Computed values

formula; case; theory; remark; energy to desorb the etch product [eV]
F-terminated wurtzite ZnO(10-10) with 11.9 F/nm²; reaction Zn(acnac)* + F* → Zn vacancy + ZnF(acnac)(g) (acnac = 4-iminopent-2-en-2-olate) at a top Zn atom (originally bonded to 4 F and 1 O), cell area 1.34 nm²; RPBE//r²SCAN+rVV10; "not checked against measurements; the surface is metastable, as it has a lower form"; 0.15
fluorinated β-Ga2O3 (010) surface with an F coverage of 11.6 nm⁻²; reaction GaBr3* → Ga vacancy + GaBr3(g) at a top Ga atom (originally bonded to 3 F and 2 O), cell area 1.37 nm²; HSE06-D3(BJ)//r²SCAN+rVV10; "not checked against measurements; a state may be metastable; the surface is metastable, as it has a lower form"; 3.54
amorphous AlF3; reaction AlH* + 2 F* → Al vacancy + AlHF2(g) at a top Al atom (originally bonded to 5 F), cell area 1.39 nm²; HSE06-D3(BJ)//r²SCAN+rVV10; "not checked against measurements; one site of one small amorphous model"; 3.76
CuCl(110); reaction Cu* + Cl* → Cu vacancy + CuCl(g) at a top Cu atom (originally bonded to 3 Cl), cell area 1.60 nm²; rev-vdW-DF2//r²SCAN+rVV10; "not checked against measurements; the whole slab distorted, so it may not be the real surface"; 2.69
anatase TiO2(101) covered with 10.3 F per nm²; reaction Ti(hfac)2* + 2 F* → Ti vacancy + TiF2(hfac)2(g) at a top Ti atom (originally bonded to 4 O and 2 F), cell area 1.16 nm²; ωB97M-V//r²SCAN+rVV10; "not checked against measurements; a state may be metastable; crowded by its periodic images"; 2.37
am-Al2O3 with 7.2 F per nm² of surface; reaction Al(CH3)3* → Al vacancy + Al(CH3)3(g) at a top Al atom (originally bonded to 2 O and 2 F), cell area 1.11 nm²; HSE06-D3(BJ)//r²SCAN+rVV10; "not checked against measurements; a state may be metastable; one patch of a glass that a learned potential made; the surface is metastable, as it has a lower form"; 1.54
am-HfO2 with 6.7 F per nm² of surface; reaction HfBr3* + F* → Hf vacancy + HfFBr3(g) at a top Hf atom (originally bonded to 5 F and 1 O), cell area 1.19 nm²; RPBE//r²SCAN+rVV10; "not checked against measurements; a state may be metastable; one patch of a glass that a learned potential made; the surface is metastable, as it has a lower form"; 0.95
NiCl2(10-14); reaction Ni(NMe2)2* → Ni vacancy + Ni(NMe2)2(g) at a top Ni atom (originally bonded to 5 Cl), 1.44 nm² cell; r²SCAN+rVV10; "not checked against measurements; its electronic state is in doubt"; 3.60
SnF4(001); reaction Sn* + 4 F* → Sn vacancy + SnF4(g) at a top Sn atom (originally bonded to 6 F), cell area 1.65 nm²; HSE06-D3(BJ)//r²SCAN+rVV10; not checked against measurements; 4.04
fluorinated m-ZrO2(-111), F areal density 18.0 × 10¹⁴ cm⁻²; reaction Zr(hfac)* + 3 F* → Zr vacancy + ZrF3(hfac)(g) at a top Zr atom (originally bonded to already come out onto the surface, 6.4 Å from its site, and has 6 F), restructured surface, 1.33 nm² supercell; r²SCAN+rVV10; "not checked against measurements; the surface has many rebuilt forms, and lower ones may exist; the surface is metastable, as it has a lower form"; 3.03
adsorbate-free m-HfO2(-111); reaction Hf(tfac)4* + 4 H* (on O) → Hf vacancy holding 4 H + Hf(tfac)4(g) (tfac = trifluoroacetylacetonate) at a top Hf atom (originally bonded to 6 O), cell area 1.31 nm²; r²SCAN+rVV10; "not checked against measurements; a state may be metastable; crowded by its periodic images"; 4.63
delta-ZnCl2 (100); reaction Zn(HCOO)* + Cl* → Zn vacancy + ZnCl(HCOO)(g) at a top Zn atom (originally bonded to 4 Cl), cell area 1.82 nm²; ωB97M-V//r²SCAN+rVV10; not checked against measurements; 2.80
MgF2(110); reaction Mg(CH3)2* → Mg vacancy + Mg(CH3)2(g) at a top Mg atom (originally bonded to 5 F), cell area 1.58 nm²; ωB97M-V//r²SCAN+rVV10; not checked against measurements; 3.04
HfF4(100); reaction Hf(CF3COO)* + 3 F* → Hf vacancy + HfF3(CF3COO)(g) at a top Hf atom (originally bonded to 6 F), cell area 1.52 nm²; RPBE//r²SCAN+rVV10; not checked against measurements; 0.78
fluorine-terminated rutile SnO2(110) at 9.3 F nm⁻²; reaction Sn* + 4 F* → Sn vacancy + SnF4(g) at a top Sn atom (originally bonded to 5 O and 1 F), cell area 1.29 nm²; r²SCAN+rVV10; "not checked against measurements; sensitive to the slab's thickness"; 5.96
β-phase ZrF4(100); reaction ZrCl3* + F* → Zr vacancy + ZrFCl3(g) at a top Zr atom (originally bonded to 6 F), cell area 1.54 nm²; r²SCAN+rVV10; "not checked against measurements; a state may be metastable"; 2.85